[AM05] Rb2Sn2O3 (space group R-3m) (remark: doubtful: the differences between the cells may be largely numerical noise or rounding): direction-averaged hole mass m_h (harmonic mean) = 0.250 m_0
[LDA] SbSI (space group Pnma) (remark: doubtful): direction-averaged hole mass m_h (harmonic mean) = 0.504 m_0
[PBEsol] Al1 Ga1 O6 Sc2 (space group P-6m2): direction-averaged hole mass m_h (harmonic mean) = 1.129 m_0, G_Hill = 94.76 GPa, Hill Young's modulus E_H = 245.6 GPa, stiffness matrix element C11 = 316.1 GPa, stiffness matrix element C12 = 151.3 GPa
[PBE] rock-salt lithium chloride (space group Fm-3m) (remark: doubtful): direction-averaged hole mass m_h (harmonic mean) = 1.156 m_0
[GLLB-SC] MgZnSe2 (space group R3m): direction-averaged hole mass m_h (harmonic mean) = 0.395 m_0
[PBEsol] Al4 As1 P3 (space group Cm): direction-averaged hole mass m_h (harmonic mean) = 0.316 m_0, G_Hill = 44.11 GPa, Hill Young's modulus E_H = 112.4 GPa, ν_H = 0.275, estimated Vickers hardness (empirical correlation) = 6.660 GPa
[PBE+D4] Al3 Ga1 In2 N6 (space group Cm), biaxial ε_∥ = -2.4%, (001) plane (remark: doubtful): direction-averaged hole mass m_h (harmonic mean) = 1.066 m_0
[PBE] Cd1 In1 O4 Sc1 (space group R3m), biaxial ε_∥ = -3%, (11-20) plane: direction-averaged hole mass m_h (harmonic mean) = 1.730 m_0, strain-induced change in total energy = 11.77 meV per atom, average in-plane stress (tensile positive) = -4.343 GPa
[RPBE] C2 Si1 Ti1 (space group P3m1), biaxial ε_∥ = +1.5%, (0001) plane: direction-averaged hole mass m_h (harmonic mean) = 0.334 m_0
[PBEsol] Ba2ZrSnO6 (space group P4/mmm), -0.5% uniaxial strain along [100] (remark: doubtful): direction-averaged hole mass m_h (harmonic mean) = 1.341 m_0
[PBE] Bi1 In1 S2 Te1 (space group Imm2): direction-averaged hole mass m_h (harmonic mean) = 1.313 m_0
[PBE+D4] Al1 B3 N4 (space group Imm2), under 3 GPa pressure (remark: doubtful): direction-averaged hole mass m_h (harmonic mean) = 1.136 m_0
[LDA] ZnTiMoO6 (space group Cm): direction-averaged hole mass m_h (harmonic mean) = 2.060 m_0
[r2SCAN] scandium niobate (space group P2_1) (remark: doubtful): direction-averaged hole mass m_h (harmonic mean) = 1.700 m_0
[RPBE] Hf3 S5 Se1, 2D form, biaxial strain ε_∥ = +1.5%: direction-averaged hole mass m_h (harmonic mean) = 0.275 m_0, strain-induced change in total energy = 4.013 meV per atom, avg. in-plane σ_2D (tension > 0) = 1.266 N/m
[LDA] Ca3SnI8 (space group P3m1), +0.5% biaxial strain in the (0001) plane (remark: doubtful): direction-averaged hole mass m_h (harmonic mean) = 1.565 m_0
[WC] Cd1 Ga2 Ge1 N4 (space group I-4), biaxial ε_∥ = +0.75%, (001) plane: direction-averaged hole mass m_h (harmonic mean) = 0.300 m_0
[GLLB-SC] Al1 Cu1 I4, 2D form, biaxial strain ε_∥ = +1%: direction-averaged hole mass m_h (harmonic mean) = 0.708 m_0
[r2SCAN] Ca1 Hf2 O5 (space group Cmcm) (remark: doubtful): direction-averaged hole mass m_h (harmonic mean) = 1.623 m_0
[PBE] vanadium pentoxide (space group Cm) (remark: doubtful): direction-averaged hole mass m_h (harmonic mean) = 1.813 m_0
[r2SCAN] SrTiO3 (space group P63/mmc), +2% uniaxial strain along [1-100]: direction-averaged hole mass m_h (harmonic mean) = 1.638 m_0, strain-induced change in total energy = 2.994 meV per atom, uniaxial stress (+ tensile, − compressive) = 4.016 GPa
[mBJ] YSc2Al3N6 (space group Amm2): direction-averaged hole mass m_h (harmonic mean) = 0.536 m_0
[LAK] strontium chromate (space group I4_1/amd) (remark: doubtful): direction-averaged hole mass m_h (harmonic mean) = 4.899 m_0
[PBEsol] MgCd2ZnSe4 (space group Pm): direction-averaged hole mass m_h (harmonic mean) = 0.286 m_0
[PW91] tetragonal Ruddlesden-Popper Sr3Hf2O7: direction-averaged hole mass m_h (harmonic mean) = 1.380 m_0
[r2SCAN] cubic Sc2O3 (space group Ia-3), +1.12% shear strain between [001] and [110] (remark: doubtful): direction-averaged hole mass m_h (harmonic mean) = 1.726 m_0
[r2SCAN] Cu7 In1 O4 (space group C2/m): direction-averaged hole mass m_h (harmonic mean) = 1.487 m_0
[LDA] S3 Se3 Sn8 Te2 (space group Pm): direction-averaged hole mass m_h (harmonic mean) = 0.311 m_0
[WC] cubic PbTiO3 (space group Pm-3m): direction-averaged hole mass m_h (harmonic mean) = 0.401 m_0
[PBEsol] In1 O3 Sc1 (space group P3m1), same cell size and shape as LuScO3: direction-averaged hole mass m_h (harmonic mean) = 1.179 m_0
[LDA] Cd2ZnCl6 (space group C2/m), +1.6% biaxial strain in the (010) plane, other dimensions held (remark: doubtful): direction-averaged hole mass m_h (harmonic mean) = 1.681 m_0
[PBEsol] scandium aluminate (space group Cm), ε_[100] = -0.8%, uniaxial (remark: doubtful): direction-averaged hole mass m_h (harmonic mean) = 1.663 m_0